Measurements on BaI2 (P-62m) find a = 9.147, c = 5.173 Å (anti-Fe2P type, powder, high-pressure form). With PBEsol, we obtain for BaI2 in P-62m a lattice parameter a of 9.049 Å and a c of 5.092 Å.